DFT (PBEsol) run on orthorhombic Ag2ZnSnS4 (AZTS) (No. 40) finished: ΔE vs. I-42m order = 8.558 meV per atom
DFT (r2SCAN) run on monoclinic MgLi2SiS4 (No. 5) (remark: doubtful: it includes the strain energy of another functional's geometry) finished: ΔE vs. I-42m order = -10.54 meV per atom
hybrid DFT (HSE06) run on Mg2SnSiN4 (I-4) finished: ΔE vs. I-42m order = -26.65 meV per atom
DFT (PBEsol) run on tetragonal Cu2CdSnTe4 (No. 82) (remark: doubtful: it relaxed to a cell whose proportions differ from the given one's by over 8%) finished: ΔE vs. I-42m order = 2.312 meV per atom